Calculated properties

Measurements on Ga0.5In0.5As (alloy, F-43m) find a band gap of 0.72 eV (polycrystal, 300 K, direct, n = 5e16 to 2.5e18 cm-3, photoconductivity). According to LAK, GaInAs2 in Pmc21 has a computed smallest direct gap of 0.504 eV.
At the DFT (PBEsol) level, Ge2SiN4 in Cc (+3.6% shear deformation between [100] and [010]) shows a computed band gap of 2.26 eV.
According to SevenNet-0 (machine-learned potential), NiPdSi2 in Pmn21 ([010] axis strained uniaxially by -4.5%) (remark: doubtful: it relaxed to a cell whose proportions differ from the given one's by over 8%) has a volume of 13.5 Å³/atom.
At the PET-MAD-S 1.6 (machine-learned potential) level, NbTaO5 in Cm ((001) in-plane biaxial strain of -0.75%) shows a volume of 17.2 Å³/atom.